| Crystal | Theory | Remark | Result |
|---|---|---|---|
| a-HfO2 with a crystalline Zr3Ti metal gate, interfacial oxygen 4.5 nm⁻² | DFT-r2SCAN | a learned potential made the glass | Φ_m,vac (separated metal slab) 3.704 eV; work of separation W_sep without relaxation 3.753 J m⁻² |
| a-Al2O3 with a largely disordered RuTl metal gate, interfacial oxygen 4.5 nm⁻² | DFT-r2SCAN | a learned potential made the glass | Φ_m,vac (separated metal slab) 3.991 eV |
| MnNi on amorphous Al2O3 | DFT-r2SCAN | a learned potential made the glass | Φ_m,vac (separated metal slab) 4.440 eV; work of separation W_sep without relaxation 1.594 J m⁻² |
| a-HfO2 with a CoHf metal gate | DFT-r2SCAN | a learned potential made the glass | Φ_m,vac (separated metal slab) 3.597 eV; work of separation W_sep without relaxation 3.546 J m⁻² |
| a-HfO2 with a crystalline HfW metal gate | DFT-r2SCAN | a learned potential made the glass | Φ_m,vac (separated metal slab) 4.208 eV; work of separation W_sep without relaxation 3.822 J m⁻² |
| a-HfSiO4 with a crystalline CuW metal gate | DFT-r2SCAN | a learned potential made the glass | Φ_m,vac (separated metal slab) 4.160 eV; work of separation W_sep without relaxation 1.889 J m⁻² |
| a-Al2O3 with a largely disordered W3Ba metal gate, interfacial oxygen 7 nm⁻² | DFT-r2SCAN | a learned potential made the glass | Φ_m,vac (separated metal slab) 2.429 eV |
| a-HfSiO4 with a crystalline Pd metal gate, interfacial oxygen 7 nm⁻² | DFT-r2SCAN | a learned potential made the glass | Φ_m,vac (separated metal slab) 6.277 eV; work of separation W_sep without relaxation 1.136 J m⁻² |
| SrZr on amorphous ZrO2 | DFT-r2SCAN | a learned potential made the glass | Φ_m,vac (separated metal slab) 2.738 eV; work of separation W_sep without relaxation 3.136 J m⁻² |
| a-Al2O3 with a Re3Si metal gate | DFT-r2SCAN | a learned potential made the glass | Φ_m,vac (separated metal slab) 4.606 eV; work of separation W_sep without relaxation 1.361 J m⁻² |
| a-Al2O3 with a crystalline TaC metal gate, interfacial oxygen 7 nm⁻² | DFT-r2SCAN | a learned potential made the glass | Φ_m,vac (separated metal slab) 5.114 eV |
| a-Al2O3 with a crystalline Cr3Au metal gate | DFT-r2SCAN | a learned potential made the glass | Φ_m,vac (separated metal slab) 4.175 eV; work of separation W_sep without relaxation 2.185 J m⁻² |